Computed values

Crystal; Case; Functional; Remark; Initial-state ΔBE(O 1s) vs. the O mean in the defect-free film [eV]; Initial-state O 1s core-level binding energy shift relative to the same atom in the defect-free structure [eV]
a-InGaZnO4 (cooling rate 3 K/ps); "O atom (bonded to 1 In, 1 Ga and 1 Zn; 3.62 Å from the defect) at interstitial H (charge -1; as a hydroxyl; nearest metals Zn at 2.5 Å, Ga at 2.7 Å, Ga at 2.8 Å, Zn at 2.8 Å and In at 2.9 Å)"; r2SCAN; "not checked against measurements; a learned potential made the glass; metals trap two of the electrons, and in HSE06 such forms are almost never as stable as charge +1; without the cell's charged background, about 0.2 eV higher per unit of positive charge; with the core hole its sign may differ"; -0.34; -0.19